Calculations on the (110) facet of B2 ruthenium monoaluminide (12.7 Å thick layer) with PBEsol yield a density of electronic states g(E) within roughly 0.2 eV on either side of the Fermi level of 0.922 states/eV per atom.
Calculations on the (010) facet of orthorhombic C1 N2 Nb1 Zr2 in Imm2, orthorhombic (4.5 Å thick layer) with PBEsol (remark: doubtful) yield a density of electronic states g(E) within roughly 0.2 eV on either side of the Fermi level of 0.449 states/eV per atom.
Calculations on a (001) film of CoAl5 (about 13 Å thick ({111} on the underlying cubic axes), with In for the outermost Al) with r²SCAN yield a density of electronic states g(E) within roughly 0.2 eV on either side of the Fermi level of 0.520 states/eV per atom.
Calculations on a (001)-cut slab of manganese monophosphide (MnP) (approximately 9 Å thick) with PW91 yield a density of electronic states g(E) within roughly 0.2 eV on either side of the Fermi level of 0.622 states/eV per atom, a spin polarisation near the Fermi level of -39.19 % and a maximum local spin moment of 2.306 Bohr magnetons.
Calculations on the (010) facet of orthorhombic titanium vanadium silicide (TiVSi$_{4}$) in Amm2, orthorhombic (7.0 Å thick layer) with PBE yield a density of electronic states g(E) within roughly 0.2 eV on either side of the Fermi level of 0.542 states/eV per atom.
Calculations on the (100) surface of TaWN2 in Imm2 (4.4 Å film) with vdW-DF yield a density of electronic states g(E) within roughly 0.2 eV on either side of the Fermi level of 0.837 states/eV per atom.
Calculations on the (100) surface of Lu2Pd2In in P4/mbm (7.6 Å film) with r²SCAN (remark: doubtful: the k-mesh, or the interpolation on it, may be too coarse) yield a density of electronic states g(E) within roughly 0.2 eV on either side of the Fermi level of 0.592 states/eV per atom.
With PBEsol, we obtain for monoclinic tricobalt tetraselenide a density of electronic states g(E) within roughly 0.2 eV on either side of the Fermi level of 0.794 states/eV per atom, a spin polarisation near the Fermi level of -10.47 % and a maximum local spin moment of 0.186 Bohr magnetons.
Calculations on the (111) facet of L12 Au$_{3}$Li (11.5 Å thick layer) with PBEsol (remark: doubtful) yield a density of electronic states g(E) within roughly 0.2 eV on either side of the Fermi level of 0.399 states/eV per atom.
With PBE, we obtain for the (100) facet of orthorhombic hafnium titanium nitride (HfTiN) in Pmn2$_{1}$, orthorhombic (4.7 Å thick layer) a density of electronic states g(E) within roughly 0.2 eV on either side of the Fermi level of 1.000 states/eV per atom.
With PBEsol, we obtain for the (111) facet of bcc elemental potassium (16.6 Å thick layer) (remark: doubtful: the k-mesh, or the interpolation on it, may be too coarse) a density of electronic states g(E) within roughly 0.2 eV on either side of the Fermi level of 0.903 states/eV per atom.
Calculations on the (001) facet of fcc palladium (3.9 Å thick layer) with WC yield a density of electronic states g(E) within roughly 0.2 eV on either side of the Fermi level of 2.069 states/eV per atom.